DFT results

crystal; symmetry; method; mean Bader charge on strontium atoms [e]; mean Bader charge on vanadium atoms [e]; mean Bader charge on tellurium atoms [e]; mean Bader charge on oxygen atoms [e]
SrVTeO6; P312, No. 149; r²SCAN; 1.72; 2.21; 3.40; -1.22